Calculations on a substitutional Sb impurity at the Bi site (Sb_Bi) in GdBiO₄ in #15 (substituted fraction x = 1/4) with DD-r2SCANH (remark: doubtful) yield a calculated widest gap near the Fermi level of 2.382 eV.
Calculations on Nb₂TeSeS₂ in #6 with rev-vdW-DF2 (remark: doubtful: it includes the strain energy of another functional's geometry) yield an energy of mixing from NbSeS and NbTeS in the R3m structure of -10.91 meV/atom.
Calculations on a substitutional Ba impurity at the K site (Ba_K) in K₂B₂S₇ in #2 (substituted fraction x = 1/8) with PBEsol yield a net spin moment of the cell of 1 μB and a largest spin moment on one atom of 0.217 μB.
With HSE12, we obtain for the (100) surface of SrSeO3 in P21/m (16.9 Å film) a calculated band gap of 5.5 eV.